DFT results

r2SCAN+rVV10 run on bare anatase TiO2(101), surface Ti atom (bonded to 5 O, and to F of the adsorbate; 0.8 Å below the adsorbate-free surface's top heavy atom) beside intact adsorbed hexafluoroacetylacetone (enol), coverage 0.86 per nm² (remark: at best metastable, as a reacted form is lower) finished: shortest Ti–O bond length = 1.79 Å, length of the longest titanium–oxygen bond = 2.07 Å, distance from surface Ti to the bonded F atom of the adsorbate = 2.49 Å